Computed values

monoclinic AgInSO (space group No. 10) by r2SCAN (remark: doubtful: the cell and its end members may not have kept one structure) -> energy of mixing from AgInO2 and AgInS2 in the R-3m structure 116.7 meV/atom